OH-covered SiO<sub>2</sub> (101) surface (α-cristobalite model) with 4.9 (Si-O)3Si-OH groups per nm², etch step (*NH)2(*O)SiF + HF(g) + H2O(g) → (*NH)(*O)SiF2···*NH2 + H2O(g) (HF adding across the Si-N back bond, with H2O as the proton's relay; NH in place of two of the site's O neighbours), 1.63 nm² cell / rev-vdW-DF2//r²SCAN+rVV10 (remark: not checked against measurements) / coadsorption energy of the two molecules before reaction (negative = bound) -1.20 eV / ΔE<sub>rxn</sub> (separated reactants → separated products) -0.34 eV / reaction energy from the separated reactants to the separated products, at the best site found -0.41 eV / energy of reaction from the isolated reactants to the adsorbed products, without desorption -0.87 eV
(111) surface of silicon with one H atop every top-layer Si atom, etch step (*Si)3SiH + H2O(g) + H2O(g) → (*Si)2SiH(OH) + *SiH + H2O(g) (H2O breaking the Si-Si back bond, with a second H2O as the proton's relay), 1.15 nm² cell / ωB97M-V//r²SCAN+rVV10 with a CCSD(T) cluster correction (remark: not checked against measurements) / coadsorption energy of the two molecules before reaction (negative = bound) -0.44 eV / ΔE<sub>rxn</sub> (separated reactants → separated products) 0.18 eV / energy of reaction from the isolated reactants to the adsorbed products, without desorption -0.17 eV / desorption energy of the product molecule 0.34 eV
β-Si3N4(0001) with 6.0 NH2 and 6.0 NH per nm², etch step (*N)2(*NH)SiH + HF(g) + H2O(g) → (*N)2(*NH)SiF + H2(g) + H2O(g) (HF replacing H, with H2O as the proton's relay), 1.50 nm² cell / HSE06-D3(BJ)//r²SCAN+rVV10 (remark: not checked against measurements) / coadsorption energy E<sub>coads</sub> of both reactant molecules (negative = bound) -1.23 eV / ΔE (separated reactants → separated products) -1.42 eV / ΔE<sub>rxn</sub> from isolated reactants to adsorbed products (before desorption) -1.92 eV / total desorption energy of the two gaseous products 0.50 eV